rhombohedral TaWC2 (R-3m) by r2SCAN => density 15.05 g/cm³, energy above competing phases 230 meV/atom, cohesive energy 7.99 eV/atom, states at Fermi level 0.37 per eV per atom
hexagonal MgNb4C2 (P6_3/mmc) by r2SCAN => density 6.55 g/cm³, energy above competing phases 71 meV/atom, cohesive energy 6.53 eV/atom, states at Fermi level 0.39 per eV per atom
Zr4TlC2Bi3 (R-3m) by r2SCAN => density 8.93 g/cm³, energy above competing phases 23 meV/atom, cohesive energy 5.32 eV/atom, states at Fermi level 0.31 per eV per atom
Ba2NiScSbO3 (P4/nmm) by r²SCAN+rVV10 => density 6.16 g/cm³, energy above competing phases -16 meV/atom, cohesive energy 5.65 eV/atom, states at Fermi level 0.27 per eV per atom
monoclinic TiSnWO7 (P2_1/c) by r²SCAN+rVV10 => density 6.71 g/cm³, cohesive energy 6.15 eV/atom
tetragonal Cu2MoO4 (I4_1/a) by r²SCAN+U => density 3.58 g/cm³, energy above competing phases 158 meV/atom
monoclinic La2CeThN4 (P2/m) by r2SCAN => density 8.27 g/cm³, energy above competing phases 3 meV/atom, cohesive energy 6.28 eV/atom, states at Fermi level 0.39 per eV per atom
tetragonal Ba4Nb6O13 (P4mm) by r2SCAN => density 6.47 g/cm³, energy above competing phases 116 meV/atom, cohesive energy 6.43 eV/atom, states at Fermi level 0.22 per eV per atom
tetragonal Lu5GaTe4 (I4/m) by r2SCAN => density 8.94 g/cm³, energy above competing phases 10 meV/atom, cohesive energy 4.59 eV/atom, states at Fermi level 0.33 per eV per atom
tetragonal TaMo2Sb (P4/nmm) by r2SCAN => density 10.70 g/cm³, energy above competing phases 144 meV/atom, cohesive energy 5.41 eV/atom, states at Fermi level 0.64 per eV per atom
trigonal Ti39N41 (P-3m1) by r2SCAN => density 5.34 g/cm³, energy above competing phases 48 meV/atom, cohesive energy 6.60 eV/atom, states at Fermi level 0.40 per eV per atom
tetragonal Sr3Sc2O6 (I4/mmm) by r2SCAN => density 4.51 g/cm³, energy above competing phases 35 meV/atom, cohesive energy 6.14 eV/atom
orthorhombic Gd2Th2UO10 (Immm) by r2SCAN => density 9.57 g/cm³, energy above competing phases 13 meV/atom, cohesive energy 7.45 eV/atom
cubic FeV2O4 (Fd-3m) by r²SCAN+U => density 4.83 g/cm³, energy above competing phases -31 meV/atom [experiment: density 4.89 g/cm³ (spinel, X-ray density)]
tetragonal TlCa2Mo2ReO12 (I4_1/a) by r2SCAN => density 5.51 g/cm³, energy above competing phases 40 meV/atom, cohesive energy 5.64 eV/atom
tetragonal Fe4SiSb (P4/mmm) by r2SCAN => density 5.31 g/cm³, energy above competing phases 548 meV/atom, cohesive energy 3.91 eV/atom, states at Fermi level 0.59 per eV per atom
trigonal SnGe2 (P-3m1) by r2SCAN => density 5.44 g/cm³, energy above competing phases 58 meV/atom, cohesive energy 3.62 eV/atom, states at Fermi level 0.05 per eV per atom
orthorhombic CsBa3(CN2)(N3)F4 (P2_12_12) by r²SCAN+rVV10 => density 4.43 g/cm³, energy above competing phases 53 meV/atom, cohesive energy 5.16 eV/atom
orthorhombic Ta2MoBAs (Cmcm) by r²SCAN+rVV10 => density 12.36 g/cm³, energy above competing phases 227 meV/atom, cohesive energy 6.79 eV/atom, states at Fermi level 0.56 per eV per atom
Na3Sc2V3O12 garnet by r²SCAN+U => density 3.37 g/cm³, energy above competing phases -47 meV/atom
PdGa5Al3O14 (R3) by r2SCAN => density 5.41 g/cm³, energy above competing phases 69 meV/atom, cohesive energy 5.20 eV/atom
Hf6Pd16Si7 (Fm-3m) by r2SCAN => density 11.10 g/cm³, energy above competing phases 65 meV/atom, cohesive energy 5.51 eV/atom, states at Fermi level 0.41 per eV per atom
orthorhombic FeB4O7 (Cmcm) by r²SCAN+U => density 3.79 g/cm³, energy above competing phases 7 meV/atom
monoclinic La4FeIr5 (C2/m) by PBEsol => density 12.46 g/cm³, energy above competing phases 57 meV/atom, states at Fermi level 0.70 per eV per atom